crystal	symmetry	case	method	remark	energy relative to the Pmm2 order with 50% unlike pairs [meV/atom]
AlCo₂CuGaTi	Pmm2	Pmm2 ordering, 0% unlike pairs	DFT-LDA	doubtful: it includes the strain energy of another functional's geometry	-2.422